[HSE06] Sc6As4TeS [C2/m], -2% uniaxial strain along [001]: density of states within about 0.4 eV of the Fermi level = 0.278 states/eV per atom
[r2SCAN+D3(BJ)+SOC] Sn4AgPt3Ba2 [P-4m2, tetragonal]: formation energy = -0.74 eV/atom